First-principles data

We ran PBEsol on a two-dimensional crystal of Pb₂SSe and found that its calculated minimum direct energy gap is 1.256 eV.
We ran PBE on Zr₂Ti₃N₅ (space group C2/m) (uniaxially strained by +2.4% along [001]) and found that its calculated band gap is 0.0 eV.